Calculated properties

HSE06 ΔSCF on r²SCAN+rVV10 geometries run on bare β-Si3N4(0001), N atom (bonded to 2 C and Ti, and to Si of the surface; one of 3 alike) of intact adsorbed Ti(NMe2)4, coverage 0.67 per nm² (remark: its lab check passed, but had no case like this; the surface is metastable, as it has a lower form; at best metastable, as a reacted form is lower) finished: BE(N 1s) relative to E_vac of the surface prior to adsorption (single-line experimental calibration) = 405.42 eV, EB(N 1s) − EB(substrate N 1s) = 2.76 eV